Formula	Symmetry	Case	Theory	Remark	DOS within ~0.4 eV of E_F [states/eV per atom]
indium(III) antimonide-IV	Cmcm	lead at the indium position (PbIn) (site 1 of 2), substitution level 1/12	DFT-PBEsol	doubtful	0.365
tetragonal Al₆PtSr	P4/mmm	neutral platinum on the aluminum site (PtAl) (5-fold site), 32 atoms per supercell	vdW-DF-C09	-	0.325
W4C3	I4/mmm	P substituting for C (site 2 of 2), 1 in 15	DFT-r2SCAN	-	0.410
Ti4TaC4	I4/m	neutral C interstitial, 36-atom cell	DFT-r2SCAN	-	0.288
Ag3Cd2BiO6	C2/m	-	DFT-HSE06	doubtful: the average over energy may be far from the value at the Fermi level itself, and can even change the other way	0.026
triclinic HgSn₂Pb₃Te₆	P1̄	antimony at the tellurium position (SbTe) (next to 3 Pb and 3 Sn), substitution level 1/18	DFT (LDA)	-	0.309
monoclinic Sn₆Au₃Ni₂Co	C2/m	palladium at the nickel position (PdNi), doped with 25% palladium	DFT-r2SCAN	-	0.462
tetragonal Hf₃Si₂	P4/mbm	cadmium at the hafnium position (CdHf) (4-fold site), doped with 16.7% cadmium	DFT-PBEsol	-	0.419